We ran DD-RSH-CAM on Ca_Mo in 2H-molybdenum ditelluride (remark: this charge state isn't settled) and found that its closest calcium–tellurium distance, charge state 0 is 2.92 Å, its off-center displacement of Ca (charge state 0) is 0.02 Å, its closest calcium–tellurium distance, charge state -1 is 2.92 Å, its off-center displacement of Ca (charge state -1) is 0.01 Å, its closest calcium–tellurium distance, charge state -2 is 2.92 Å and its off-center displacement of Ca (charge state -2) is 0.05 Å.